Simulation summary

Within hybrid DFT (HSE06), CdHgZn2Te4 [Pm] (-1.2% biaxial strain in the (001) plane) is found to have a longest Te–X distance (X = first-shell neighbor) of 2.811 Å and a strain perpendicular to the (001) plane of 1.061 %.

ordered Mg₀.₂₅Hg₀.₅Zn₀.₂₅Te [Pmm2] (uniaxial strain ∥ [001]: -3%) was studied in hybrid DFT (HSE06), where its longest Te–X distance (X = first-shell neighbor) equals 2.837 Å and its average transverse strain equals 1.172 %.

Within DFT (r2SCAN), Sn2Pb2GeSTe4 [Imm2] (+0.5% biaxial strain in the (001) plane) is found to have a longest Te–X distance (X = first-shell neighbor) of 3.476 Å and a strain perpendicular to the (001) plane of -0.041 %.

Ag₄TeSe₂ [P1] (uniaxial strain ∥ [100]: +1%) was studied in DFT-PBEsol, where its longest Te–X distance (X = first-shell neighbor) equals 2.938 Å and its average transverse strain equals -0.420 %.

BaAg₂SnSe₃Te [P1] was studied in DFT (r2SCAN), where its longest Te–X distance (X = first-shell neighbor) equals 3.147 Å.

PbSn2ZnTe4 [Pmm2] (at 0.5 GPa) was studied in DFT (r2SCAN), where its longest Te–X distance (X = first-shell neighbor) equals 3.461 Å and its relative change in volume ΔV/V0 equals -1.634 %.

Within DFT (r2SCAN), Ir₃Se₂Te₄ [C2/m] (uniaxial strain ∥ [100]: +0.75%) is found to have a longest Te–X distance (X = first-shell neighbor) of 2.872 Å and an average transverse strain of -0.239 %.

Within hybrid DFT (HSE06), Mg₃Cd₂HgTe₆ [Cm] (uniaxial strain ∥ [100]: +3%) is found to have a longest Te–X distance (X = first-shell neighbor) of 2.865 Å and an average transverse strain of -0.999 %.

Within r2SCAN+D3(BJ), 1T'-MoTe₂ is found to have a longest Te–X distance (X = first-shell neighbor) of 2.822 Å.

Within DFT (r2SCAN), Cu₃AgPb₂Te₆ [P1] (uniaxial strain ∥ [001]: +1.5%) is found to have a longest Te–X distance (X = first-shell neighbor) of 2.993 Å and an average transverse strain of -0.521 %.

Within r2SCAN+D3(BJ), C8H6N2O2Te4 [P-1] (+1.5% biaxial strain in the (010) plane) is found to have a longest Te–X distance (X = first-shell neighbor) of 2.089 Å and a strain perpendicular to the (010) plane of -0.997 %.

Within DFT-PBEsol, BiSbSeTe₂ [C2] (under an applied pressure of 2 GPa) (remark: doubtful: the k-mesh, or the interpolation on it, may be too coarse) is found to have a longest Te–X distance (X = first-shell neighbor) of 3.063 Å and a relative change in volume ΔV/V0 of -7.944 %.

CrInTe4 [P2/m] (-4.5% uniaxial strain along [010]) was studied in DFT-PBEsol, where its longest Te–X distance (X = first-shell neighbor) equals 3.199 Å and its average transverse strain equals 1.325 %.

Pb₃MgHg₂Te₆ [Cmmm] (under an applied pressure of 8 GPa) was studied in DFT (r2SCAN), where its longest Te–X distance (X = first-shell neighbor) equals 3.104 Å and its relative change in volume ΔV/V0 equals -12.47 %.

Ti2Sb2TeSe [Imm2] was studied in DFT (r2SCAN), where its longest Te–X distance (X = first-shell neighbor) equals 2.983 Å.

In₂GaTeSe₂ [Cm] (uniaxial strain ∥ [100]: -3%) was studied in HSE06+D3, where its longest Te–X distance (X = first-shell neighbor) equals 2.793 Å.

Within HSE06+D3, SiTe [C2] (+0.5% uniaxial strain along [100]) is found to have a longest Te–X distance (X = first-shell neighbor) of 2.524 Å and an average transverse strain of -0.197 %.

Within HSE06+D3, C8H8O2Te2 [P-1] (-0.5% biaxial strain in the (001) plane) is found to have a longest Te–X distance (X = first-shell neighbor) of 2.122 Å.

IrAsTe [Pca2₁] was studied in hybrid DFT (HSE06), where its longest Te–X distance (X = first-shell neighbor) equals 2.654 Å.

Within hybrid DFT (HSE06), ordered PtGeTe₀.₅Se₀.₅ [P2₁] (uniaxial strain ∥ [010]: -1%) is found to have a longest Te–X distance (X = first-shell neighbor) of 2.638 Å and an average transverse strain of 0.203 %.

ScInTe₃ [Cmc2₁] (uniaxial strain ∥ [100]: -1.5%) was studied in HSE06+D3, where its longest Te–X distance (X = first-shell neighbor) equals 2.971 Å and its average transverse strain equals 0.395 %.

Mn3AlTe6 [Pm] (at 3 GPa) was studied in DFT-PBEsol, where its longest Te–X distance (X = first-shell neighbor) equals 2.821 Å and its relative change in volume ΔV/V0 equals -7.834 %.

ordered HgSe₀.₁₂₅Te₀.₈₇₅ [Pmm2] (biaxially strained by +2.4% in the (001) plane) was studied in DFT (r2SCAN), where its longest Te–X distance (X = first-shell neighbor) equals 2.880 Å and its strain perpendicular to the (001) plane equals -3.524 %.

Within r2SCAN+D3(BJ), HfTe5 [Cmcm] is found to have a longest Te–X distance (X = first-shell neighbor) of 3.605 Å.